First-principles data

[DFT (r2SCAN)] KFe3CrO7 in P3: maximum local magnetic moment = 3.78 μ_B, μ_0M = 0.00 T, energy of the lowest non-ferromagnetic order relative to the ferromagnetic state = -195.9 meV per magnetic atom
[DFT (r2SCAN)] Sr3YV2O8 in P4mm (remark: the magnetic order is undecided): maximum local magnetic moment = 1.16 μ_B, μ_0M = 0.01 T, absolute DOS spin polarization at E_F = 14 %, energy of the lowest non-ferromagnetic order relative to the ferromagnetic state = -1 meV per magnetic atom
[r²SCAN+U] BaFeGe2O6 in C2/c: maximum local magnetic moment = 3.43 μ_B, μ_0M = 0.00 T, energy of the lowest non-ferromagnetic order relative to the ferromagnetic state = -4 meV per magnetic atom
[DFT (r2SCAN)] FeNiGe in Cmcm: maximum local magnetic moment = 2.58 μ_B, μ_0M = 0.83 T, absolute DOS spin polarization at E_F = 34 %
[DFT (PBE)] La4Mn3HfO12 in P-1: maximum local magnetic moment = 3.95 μ_B, μ_0M = 0.00 T, energy of the lowest non-ferromagnetic order relative to the ferromagnetic state = -6 meV per magnetic atom
[DFT (r2SCAN)] EuSiF6 in P4_2/mcm (remark: the magnetic order is undecided): maximum local magnetic moment = 6.76 μ_B, μ_0M = 0.81 T, energy of the lowest non-ferromagnetic order relative to the ferromagnetic state = 0.0 meV per magnetic atom
[HSE06+D3] K2MnAuF8 in C2/m: maximum local magnetic moment = 3.23 μ_B, μ_0M = 0.00 T, energy of the lowest non-ferromagnetic order relative to the ferromagnetic state = 0.0 meV per magnetic atom
[DFT (r2SCAN)] LuW in Pm-3m: maximum local magnetic moment = 1.73 μ_B, μ_0M = 0.00 T, absolute DOS spin polarization at E_F = 0.0 %, energy of the lowest non-ferromagnetic order relative to the ferromagnetic state = -118 meV per magnetic atom
[DFT (PBE)] Ba2MnNbO6 in I4/mmm: maximum local magnetic moment = 3.09 μ_B, μ_0M = 0.00 T, energy of the lowest non-ferromagnetic order relative to the ferromagnetic state = -23.8 meV per magnetic atom
[r²SCAN+U+rVV10] K2MnVCl6 in Pmc2_1: maximum local magnetic moment = 4.45 μ_B, μ_0M = 0.00 T, energy of the lowest non-ferromagnetic order relative to the ferromagnetic state = -59 meV per magnetic atom
[r²SCAN+U] Fe2V4O13 in P-1: maximum local magnetic moment = 3.86 μ_B, μ_0M = 0.00 T, energy of the lowest non-ferromagnetic order relative to the ferromagnetic state = -8.9 meV per magnetic atom
[r²SCAN+U+rVV10] MnMoBr5 in C2/m: maximum local magnetic moment = 4.44 μ_B, μ_0M = 0.00 T, energy of the lowest non-ferromagnetic order relative to the ferromagnetic state = -196 meV per magnetic atom
[r²SCAN+rVV10] Tl2Cu2PdO4 in I4/mmm: maximum local magnetic moment = 0.46 μ_B, μ_0M = 0.00 T, absolute DOS spin polarization at E_F = 0.0 %, energy of the lowest non-ferromagnetic order relative to the ferromagnetic state = -53 meV per magnetic atom
[r²SCAN+U] Sr4V3TcO12 in Im-3m: maximum local magnetic moment = 1.43 μ_B, μ_0M = 0.00 T, energy of the lowest non-ferromagnetic order relative to the ferromagnetic state = -98 meV per magnetic atom
[r²SCAN+rVV10] CoTe in P6_3/mmc: maximum local magnetic moment = 1.49 μ_B, μ_0M = 0.00 T, absolute DOS spin polarization at E_F = 0.0 %, energy of the lowest non-ferromagnetic order relative to the ferromagnetic state = -15 meV per magnetic atom
[r²SCAN+rVV10] BaCr2Bi2 in I4/mmm: maximum local magnetic moment = 3.77 μ_B, μ_0M = 0.00 T, absolute DOS spin polarization at E_F = 0.0 %, energy of the lowest non-ferromagnetic order relative to the ferromagnetic state = -27 meV per magnetic atom